| formula | space group | case | theory | remark | result |
|---|---|---|---|---|---|
| Zr2NbIn | P4/mmm | (110) surface, 7.5 Å film | rMS-RPBEl | - | theoretical E_gap 0.0 eV |
| copper platinum antimonide (CuPtSb) | Cmce, orthorhombic | (110) surface plane, 9.8 Å slab | HSE12s | doubtful: it includes the strain energy of another functional's geometry | surface energy σ 1.0 J m⁻² |